DFT results

TiTaRuAl (space group Pmmm) | RPBE (remark: doubtful: it relaxed to a cell whose proportions differ from the given one's by over 8%) | formation enthalpy -0.4 eV per atom
ordered Ge$_{0.875}$Sn$_{0.125}$ (space group P3m1) | PBEsol | formation enthalpy 0.0 eV per atom
Sc5VN6 (space group P-3m1) | PBEsol | formation enthalpy -2.0 eV per atom
LiTiPt$_2$ (space group Fm$\bar{3}$m) | PBEsol | formation enthalpy -0.8 eV per atom
CuGaO$_2$ (space group P3m1) | MACE-MPA-0 (machine-learned potential) (remark: doubtful: it includes the strain energy of another functional's geometry) | formation enthalpy -1.1 eV per atom
YAlO3 (space group R-3c) | RPBE (remark: doubtful: it includes the strain energy of another functional's geometry) | formation enthalpy -3.1 eV per atom [expt.: YAlO3 (perovskite, Pnma): formation enthalpy = -1813.4 kJ/mol, or -3.7589 eV/atom (298 K)]
BaPbGe$_2$O$_6$ (space group P4/mmm) | PBEsol | formation enthalpy -1.8 eV per atom
HfTiWC (space group P$\bar{6}$m2) | PBEsol | formation enthalpy -0.2 eV per atom